[r2SCAN+rVV10 with HSE06 band edges] AgMg2InSe4 in I-42m, #121, vacancy on the In sublattice (remark: further charges may be stable): emission FWHM at 300 K for hole capture in charge state -1 = 0.43 eV